Computed values

1. clean Si(001)-2×1 treated in a periodic cell of four dimers, neutral Bi atom on Si's site, 1.18 nm² cell: rev-vdW-DF2//r²SCAN+rVV10 (remark: r2SCAN+rVV10 missed its lab check) E_seg(9→1), top layer, negative = favourable -2.21 eV, second-layer (first subsurface layer) segregation energy, referenced to the ninth layer, negative if favourable -0.80 eV, E(layer 3, between dimer rows) − E(layer 9) -0.59 eV, E_seg, 9th → 4th layer, between dimer rows (negative if favorable) -0.51 eV, E_seg(9→6), negative = favourable -0.22 eV
2. SrO-terminated tetragonal SrTiO₃(001), hydroxylated and reconstructed, with bridging OH (two Sr each) and lattice OH, plus 6.6 adsorbed HCl per nm², 1.21 nm² cell: HSE06//r²SCAN+rVV10 (remark: a rebuilt layer, which a real surface needn't reach) valence band edge of the top half of the slab, referenced to the vacuum level -7.46 eV, LUMO level of the upper half of the slab relative to vacuum -3.84 eV
3. Br-terminated Ge(111) (one Br per surface Ge atom), etch step (*Ge)3GeBr + H(g) → (*Ge)2GeHBr + *Ge• (H• breaking the Ge-Ge back bond), 1.25 nm² cell: r²SCAN+rVV10 final-state length of the newly formed Ge–H bond 1.54 Å
4. amorphous Ga-Zn-O with Ga:Zn = 2:1, 13 O atoms (those within 4 Å of the defect) at an O vacancy holding one H (charge +1; as H on metal; the missing O was bonded to 3 Ga; nearest metals Ga at 1.8 Å, Ga at 1.9 Å, Ga at 2.8 Å, Ga at 3.5 Å and Ga at 3.7 Å): r2SCAN meta-GGA (remark: not checked against measurements; a learned potential made the glass; includes a lasting rearrangement of the glass; without the cell's charged background, about 0.2 eV higher per unit of positive charge) mean O 1s binding energy shift in the initial-state approximation, relative to the same atoms without the defect -0.02 eV
5. pristine aluminum (111) substrate, N atom (bonded to N, and to 3 Al of the surface) of intact adsorbed N2O, coverage 0.91 per nm²: RPBE ΔSCF on r²SCAN+rVV10 geometries (remark: not checked against measurements; at best metastable, as a reacted form is lower) N 1s XPS BE shift (ref. N bonded to N in N₂O gas, adsorbate-free surface WF added) -6.36 eV
6. HfZrO₄ (space group Pc, no. 7), complex formed by substitutional C on the O site and substitutional Sc on the Hf site, polar orthorhombic phase, Hf and Zr in alternate (001) planes, charge +2, at a 3-fold site of O, C1 symmetry, local vibrational mode: the 2nd highest of 2, mainly a stretch of O-C: PBEsol at r²SCAN's lattice (remark: its lab check passed, but had no case like this) vibrational frequency in the harmonic approximation 915 cm⁻¹
7. amorphous In-Zn oxide (In:Zn = 1:5), O atom (bonded to 4 Zn; 3.48 Å from the defect) at an O vacancy holding one H (charge +1; as H on metal; the missing O was bonded to 4 Zn; nearest metals Zn at 1.9 Å, Zn at 2.0 Å, Zn at 2.1 Å, Zn at 3.1 Å and Zn at 3.1 Å): r2SCAN meta-GGA (remark: such values missed their lab check; a learned potential made the glass) NQCC C_Q for ¹⁷O 1.54 MHz, asymmetry parameter η of the electric field gradient tensor 0.31
8. amorphous mixed oxide of indium, gallium and zinc in the atomic proportions 1:1:2, O atom (bonded to 2 Ga and 1 Zn; 2.54 Å from the defect) at interstitial H (charge -1; as H on metal; nearest metals Ga at 1.7 Å, In at 1.9 Å, Zn at 2.8 Å, Zn at 2.9 Å and Zn at 3.2 Å): r2SCAN meta-GGA (remark: not checked against measurements; a learned potential made the glass; usually not the lowest form at this charge; without the cell's charged background, about 0.2 eV higher per unit of positive charge; with the core hole its sign may differ) initial-state O 1s binding energy relative to the average for oxygen in the defect-free film 0.07 eV, initial-state O 1s core-level binding energy shift relative to the same atom in the defect-free structure -0.25 eV
9. amorphous mixed oxide of indium, gallium and zinc in the atomic proportions 5:1:6, O atom (neighbours Zn at 1.94 Å (which has 4 O), Zn at 1.94 Å (4 O), In at 2.14 Å (6 O); 3.61 Å from the defect) at an O vacancy (charge 0; the missing O was bonded to 1 In and 3 Zn; nearest metals In at 1.8 Å, Zn at 1.9 Å, Zn at 2.1 Å, Zn at 2.7 Å and Zn at 3.7 Å): r2SCAN meta-GGA (remark: such values missed their lab check; a learned potential made the glass) NQCC C_Q for ¹⁷O 3.97 MHz, asymmetry parameter η of the electric field gradient tensor 0.45
10. RhAl (space group Pm3̄m, no. 221), substitutional Fe on the Al site, rich limits set by the pure elements or spontaneous vacancies, ignoring other compounds: PBEsol on r²SCAN geometries (remark: not checked against measurements) solution energy of Fe under Rh-rich conditions, relative to bulk Fe -0.14 eV, solution energy of Fe under Al-rich conditions, relative to bulk Fe 1.80 eV
11. reaction Co(iPr-amd)2* → Co(CH3CH(CH2)NC(CH3)NCH(CH3)CH3)(iPr-amd)* + H* on Co/Si-terminated CoSi(100) precovered with 3.8 I per nm², 1.56 nm² cell, iPr-amd: N,N'-diisopropylacetamidinate: optB88-vdW//rev-vdW-DF2 (remark: the same calculation in rev-vdW-DF2 missed its lab check on clean surfaces' barriers; the barrier may be too high, as the path starts above the reactants' lowest state; the search may have missed a lower arrangement of the layer) forward barrier E_a,fwd, referenced to the adsorbed reactant 1.04 eV
12. substitutional Co on the Al sublattice at the Σ3 (112)[11̄0] symmetric tilt boundary in L12 Al₃Sc, 0.61 solute atoms per nm²: r2SCAN meta-GGA (remark: the functionals differ on the solute's moment) Co impurity moment 1.11 μ_B
13. HF attack on a Si(OH)₃-Ge(GeH₃)₃ cluster representing SiGe with Si–Ge bond rupture in aqueous medium, 3 further explicit waters, etchant at 1 mol/L, associative path: ωB97M-V/SMD//B3LYP-D4 (remark: this method missed its lab check) ΔG of the reactant complex vs. separated reactants (25 °C) 12.1 kJ/mol, free energy of TS1 with respect to the isolated reactants at 25 °C (Si–F formation with 2 H transfers) 48.3 kJ/mol, free energy of intermediate 1 (adduct) at 25 °C with respect to the separated reactants 43.8 kJ/mol, ΔG(isolated reactants → transition state 2) for cleavage of the Si–Ge bond at 25 °C 45.6 kJ/mol, ΔG of the second intermediate vs. separated reactants (bond broken, new group bound to the center, 25 °C) 23.7 kJ/mol, G_rel of the 3rd TS (H transfer, T = 25 °C, zero at separated reactants) 23.7 kJ/mol
14. the reaction SiHCl3* → SiHCl2* + Cl* on Si-terminated tetragonal WSi2(112) precovered with 4.8 CH3 per nm², 1.24 nm² cell: harmonic transition-state theory on r²SCAN+rVV10//rev-vdW-DF2 (remark: the same calculation in rev-vdW-DF2 missed its lab check on clean surfaces' barriers; the surface itself rearranges; the layer rearranges into a higher form than its reference, and a lower one may exist; the barrier may be too high, as the path starts above the reactants' lowest state) log10 of the reverse reaction rate per site in s⁻¹ at unit coverages and 300 °C -0.8
15. amorphous SiO₂ with 4.1 OH/nm², band of the symmetric Si-O stretch of OH bonded to Si (mixed with the Si-O stretch of OH bonded to Si; one mode per cell), 1.5 nm² cell: HSE06-D3(BJ) (remark: one small patch, and a learned potential made the glass) average length of the stretching bonds 1.620 Å
16. zinc blende SiGe, substitutional Co on the Si site, an ordered alloy, charge -2, spin 3/2, about Td symmetry, nucleus: Si with 4 Ge at 2.39 to 2.41 Å, 3.92 Å from the atom with the most spin, mean of 12 alike: DD-PBE0 on HSE06 geometries (remark: rough, as it's sensitive to the k-mesh; the isotropic part lacks core polarization) isotropic HFCC of ²⁹Si -6.32 MHz, ²⁹Si anisotropic HFCC A_aniso (A∥ = A_iso + 2A_aniso) -0.75 MHz
17. V substituted at the Ta position in non-crystalline Ta₅₀Si₂₀N₃₀, mean over sites: r2SCAN meta-GGA (remark: a learned potential made the glass) Bader charge of V 1.06 e, Bader atomic volume of V 10.9 Å^3, magnetic moment of the vanadium atom, m(V) 0.7 μ_B, d_NN of V 2.01 Å
18. beta-Si3N4 (space group P63/m), Al on Si's site next to C on Si's site, net spin 2 μB at charge +1 and 1 μB at charge 0: HSE06 + one-dimensional multiphonon theory (remark: the same atoms are lower as another defect; such values missed their lab check badly, and real capture can be far faster) direct MPE hole capture cross section at 300 K (initial charge 0) 2.2e-17 cm², direct MPE hole capture cross section at 150 K (initial charge 0) 7.4e-18 cm², direct MPE hole capture cross section at 450 K (initial charge 0) 4.6e-17 cm², hole capture coefficient C_p at 300 K by direct multiphonon capture, initial charge state 0 2.5e-10 cm³/s, E_a(σ_p) near 300 K, q = 0 before capture 0.05 eV
19. (0001)-oriented wurtzite Al₀.₆₇Sc₀.₃₃N between shorted (111)-oriented platinum electrodes, 8 cation planes thick, ordered alloy with zigzag chains of the rarer cation, fcc Pt strained to fit the film, abrupt single-domain model, with Al in place of the metal of the electrode's first plane at its top interface, polarized away from the top interface, planes counted from the interface that the polarization points away from: r²SCAN+rVV10 (remark: not checked against measurements; an electrode reconstructed) local cation–anion polar displacement normal to the interface at cation plane 1 0.47 Å, local cation–anion polar displacement normal to the interface at cation plane 2 0.50 Å, local cation–anion polar displacement normal to the interface at cation plane 3 0.51 Å, local cation–anion polar displacement normal to the interface at cation plane 4 0.51 Å, local cation–anion polar displacement normal to the interface at cation plane 5 0.50 Å, local cation–anion polar displacement normal to the interface at cation plane 6 0.50 Å
20. Rh (space group Fm3̄m, no. 225), random distribution of Re on the Rh sublattice, 2.9 per 100 lattice sites: DFT (PBEsol) density of states at the Fermi level 1.2 states/(eV atom)
21. gaseous Ni(CH3C(O)O)Cp: ωB97M-V//ωB97X-D3(BJ) (remark: the singlet is spin-contaminated, so the true gap may be twice this) ΔE_ST (singlet minus triplet) 27.5 kJ/mol
22. shorted ferroelectric capacitor with P4mm PbZr₀.₅Ti₀.₅O₃(001) meeting the terminal Ni plane of NiAl(001) at both interfaces, 17 cation planes thick, ending in PbO, ordered alloy, CsCl-type NiAl strained to fit the film, abrupt single-domain model, planes counted from the interface that the polarization points away from: r²SCAN+rVV10 (remark: not checked against measurements) local density of states at the Fermi energy in cation plane 13 0.00047 per eV per cation, local density of states at the Fermi energy in cation plane 14 0.00076 per eV per cation, local density of states at the Fermi energy in cation plane 15 0.0096 per eV per cation, local density of states at the Fermi energy in cation plane 16 0.022 per eV per cation, local density of states at the Fermi energy in cation plane 17 0.13 per eV per cation
23. reaction MoCl₅* + SiCl₃* → MoCl₄* + SiCl₄* on tetragonal MoSi₂(110) with a mixed Mo/Si termination: rev-vdW-DF2 (remark: this method missed its lab check) transition-state energy relative to the separately adsorbed reactants 0.80 eV
24. amorphous In-Ga-Zn oxide (In:Ga:Zn = 5:1:3), O atom (neighbours Ga at 1.83 Å (which has 4 O), In at 2.08 Å (6 O), In at 2.14 Å (5 O), In at 2.34 Å (6 O); 2.61 Å from the defect) at interstitial H (charge -1; as H on metal; nearest metals In at 2.0 Å, In at 2.0 Å, Zn at 2.6 Å, Zn at 3.0 Å and Ga at 3.2 Å): HSE06 on r²SCAN geometries (remark: such values missed their lab check; a learned potential made the glass; usually not the lowest form at this charge; the sign means little, as η is near 1) NQCC C_Q for ¹⁷O -2.94 MHz, asymmetry parameter η of the electric field gradient tensor 0.97